First-principles data

r2SCAN run on rhombohedral SrCa₂Mg₉ (space group R3̄m, rhombohedral), point defect Sr(Mg)[0] (site 2 of 3), 48-atom cell finished: mean outward NN displacement Δr around the defect = 0.181 Å, largest displacement of a host atom = 0.213 Å
r2SCAN+D3(BJ) run on Hf4TaSSe9 (space group P1), neutral Se vacancy (site 9 of 9), 30-atom cell finished: mean outward NN displacement Δr around the defect = 0.326 Å, largest displacement of a host atom = 0.459 Å
PBEsol run on rhombohedral SnZrCl₆ (space group R3̄, rhombohedral), point defect V(Zr)[0], 32-atom cell finished: mean outward NN displacement Δr around the defect = 0.173 Å, largest displacement of a host atom = 0.492 Å
r2SCAN+rVV10 run on monoclinic NbW₃S₃Se₅ (space group Pm, monoclinic), point defect V(Se)[0] (site 4 of 5), 24-atom cell finished: mean outward NN displacement Δr around the defect = -0.176 Å, largest displacement of a host atom = 0.214 Å